Simulation summary

orthorhombic Ca₃Ge₄Pt₂Rh₂ (space group Immm), neutral Rh_Ge (3-fold site), 33-atom cell, from the pure elements | DFT (LDA) (remark: doubtful: it includes the strain energy of another functional's geometry) | ΔEf: 1.15 eV
orthorhombic AlFeLi₂O₄ (space group Pmn2₁), neutral Fe_Al, 32-atom cell, from the pure elements | DFT-r2SCAN (remark: doubtful: it includes the strain energy of another functional's geometry) | ΔEf: 4.67 eV
orthorhombic In₃SrZn (space group Fmm2) | DFT-r2SCAN | density of states within about 0.4 eV of the Fermi energy: 0.280 states/eV per atom
orthorhombic S₄TaW (space group Pmmn), nanosheet, 1 layer | r²SCAN+D3(BJ) | theoretical bandgap energy: 0.00 eV
orthorhombic CaLa₂Zn (space group Immm) | r²SCAN+SOC | density of states within about 0.2 eV of the Fermi energy: 0.901 states/eV per atom | Fermi velocity averaged over the Fermi surface: 3.321 10⁵ m/s
Mo2NiAl9 (space group P1), neutral Mo-on-Al antisite (site 5 of 5), 36-atom cell | MS-B86bl | density of states within about 0.4 eV of the Fermi energy: 0.465 states/eV per atom
(101̄0)-oriented hexagonal Al₃CuGe₂Mg₃ surface (space group P6̄2m), 5.8 Å film | DFT-HSE06 | theoretical bandgap energy: 0.00 eV
rhombohedral Br₆Ge₂Pb (space group R3̄m), neutral Pb_Ge, 36-atom cell, from the pure elements | r²SCAN+rVV10+SOC (remark: doubtful: it includes the strain energy of another functional's geometry) | ΔEf: -1.12 eV